First-principles data

Within r2SCAN+D3(BJ), a two-dimensional crystal of ordered GaTe0.5Se0.5 (No. 156) (2-layer stack) is found to have an ionization potential of 5.19 eV. Within HSE, the (110) surface of chalcopyrite CuInS2 (I-42d) (9.9 Å film) is found to have an ionization potential of 5.86 eV. Experimentally, CuInS2 (I-42d) has an ionisation energy of 5.05 eV. Within r²SCAN, the (001) face of ScGaO3 (No. 62) (5.0 Å thin film) is found to have an ionization potential of 6.78 eV. Within WC, the (001) face of K2NiF4-type Sr2TiO4 (18.8 Å thin film) is found to have an ionization potential of 3.55 eV. Within LDA, a sheet of Hf4Se3S5 (Cm) (3 layers) is found to have an ionization potential of 6.06 eV. Within r²SCAN, the (11-20) face of Al2CS (No. 160) (8.7 Å thin film) is found to have an ionization potential of 4.66 eV. Within LDA, the (001) face of RbF (No. 225) (8.2 Å thin film) is found to have an ionization potential of 6.10 eV. A two-dimensional crystal of ordered ScSbSe2Te0.5S0.5 was studied in LDA (remark: doubtful), where its ionization potential equals 4.89 eV.